compound & space group & system & functional & result \\
\hline
GeSeS & P21/c & carriers: holes & HSE & hole mass in HSE06, in the lightest direction 0.60 mₑ; hole mass in HSE06, in the heaviest direction 4.58 mₑ; assured density-of-states mass of the holes in HSE06 1.55 mₑ; complexity factor of the holes in HSE06 1.8; assured complexity factor of the holes in HSE06 1.6; least vertical distance from the holes' band to the next, near its edge, in HSE06 0.14 eV \\
cubic lanthanum stannate (La$_2$Sn$_2$O$_7$) & Fd$\bar{3}$m & carriers: holes & HSE & hole mass in HSE06, in the lightest direction 2.12 mₑ; hole mass in HSE06, in the heaviest direction 2.12 mₑ; density-of-states mass of the holes in HSE06 2.73 mₑ; assured density-of-states mass of the holes in HSE06 2.73 mₑ; complexity factor of the holes in HSE06 1.5; assured complexity factor of the holes in HSE06 1.5 \\
orthorhombic SrPb$_2$SeS$_2$ & Immm & carriers: holes & HSE & hole mass in HSE06, in the lightest direction 0.24 mₑ; hole mass in HSE06, in the heaviest direction 0.39 mₑ; assured density-of-states mass of the holes in HSE06 0.41 mₑ; complexity factor of the holes in HSE06 3.0; assured complexity factor of the holes in HSE06 1.8; least vertical distance from the holes' band to the next, near its edge, in HSE06 0.88 eV \\
Sr2CaSn6N6 & R-3 & carriers: holes & HSE & hole mass in HSE06, in the lightest direction 0.24 mₑ; hole mass in HSE06, in the heaviest direction 1.74 mₑ; assured density-of-states mass of the holes in HSE06 0.91 mₑ; complexity factor of the holes in HSE06 2.6; assured complexity factor of the holes in HSE06 2.4; least vertical distance from the holes' band to the next, near its edge, in HSE06 0.22 eV \\